Computed values

According to rev-vdW-DF2 on r2SCAN+rVV10 geometries, the reaction C=C + HBr → C(Br)-CH of one molecule with one C=C bond in amorphous C96H54 (a-C:H, [H] = 36 at.%) (at one 1.35 Å bond picked for a low transition state, with the attacked C bonded to 1 H and 2 C, and the double bond's other C to 1 H and 2 C at angles of 118° and 125° to the bond) (remark: barely checked against measurements; the glass is a bond-switching model; probably about 0.2 eV too low, to judge by coupled cluster on molecules; the highest of 2 saddles) has a ΔE‡ (relative to the separated gas molecule and glass) of 0.44 eV.

At the harmonic transition-state theory on optB88-vdW//rev-vdW-DF2 level, the elementary step AlH3F* → AlH2F* + H* on D0₂₃-type ZrAl3(110) with Al termination (remark: the same calculation in rev-vdW-DF2 missed its lab check on barriers; the saddle is mainly another motion than the bond's breaking) shows a log10 of the rate constant of the forward reaction in s⁻¹ at 200 °C of 12.2, a log10 of the rate constant of the forward reaction in s⁻¹ at 300 °C of 12.3, a log10 of the rate constant of the forward reaction in s⁻¹ at 400 °C of 12.4 and a log10(k_rev/s⁻¹) at 300 °C, per site at unit coverages of 9.6.